Calculated properties

Formula & Symmetry & Theory & Result \\
\hline
CsNa$_{2}$AgO$_{2}$ & I4/mmm & PBEsol & lowest optical phonon at the zone centre (negative if imaginary) 45.18 cm⁻¹ \\
ZrVCu$_{2}$Pb$_{4}$ & P4mm & PBEsol+DMFT & calculated band gap 0.00 eV \\